PBEsol gives a (11-20)-cut slab of palladium diselenide (PdSe<sub>2</sub>) (approximately 8 Å thick, with Mo on the outermost Pd sites) an electron work function of 5.20 eV.
optB88-vdW gives boron substituting for nitrogen in AgNCO (space group P2<sub>1</sub>/m) (1/12 substitution) (remark: doubtful: it includes the strain energy of another functional's geometry) a ΔE<sub>sub</sub> of 2.33 eV.
r2SCAN+D3(BJ)-ATM+SOC gives selenium substituting for tellurium in zirconium monotelluride (ZrTe) (space group P-6m2) (1/18 substitution) (remark: doubtful: it includes the strain energy of another functional's geometry) a ΔE<sub>sub</sub> of -0.76 eV.
PBEsol gives germanium substituting for phosphorus in CaPS<sub>3</sub> (space group P2<sub>1</sub>/c) (1/8 substitution) a net spin magnetisation per cell of 0.989 Bohr magnetons and a max. atomic spin moment m<sub>s</sub> of 0.080 Bohr magnetons.
r2SCAN+SOC predicts that cadmium substituting for magnesium in Mg<sub>4</sub>CuGa (space group I422) (1/16 substitution) has a ΔE<sub>sub</sub> of 0.11 eV.
HISS predicts that a (010) slab of CsHO (space group Pnma) (t<sub>film</sub> = 8.6 Å) (remark: doubtful: it includes the strain energy of another functional's geometry) has a specific surface energy of 0.25 J m-2.
LDA gives a (110) slab of RuNi<sub>4</sub>Al<sub>5</sub> (space group C2/m) (t<sub>film</sub> = 7.7 Å) a calculated E<sub>gap</sub> of 0.00 eV.
rMS-RPBEl predicts that a sheet of AuCoF6 (space group P-1) (2 layers) has an ionisation energy of 8.17 eV.